- bare m-HfO2(-111) surface, surface Hf atom (bonded to 6 O, and to N of the adsorbate; 1.1 Å below the adsorbate-free surface's top heavy atom; one of 2 alike) beside the adsorbed product of the step Hf(NMe2)3* → Hf(NMe2)2* + NMe2* (earlier: Hf(NMe2)4 dissociates at its bond to NMe2), coverage 0.76 per nm²: r2SCAN ΔSCF on r2SCAN+rVV10 geometries (remark: its lab check passed, but had no case like this; its calibration, in a metal, may not carry over; the product may have lower forms; less sure for a transition metal in a compound) core-level Hf 4f7/2 binding energy (from the vacuum level of the adsorbate-free surface, calibrated to one measured line) 21.28 eV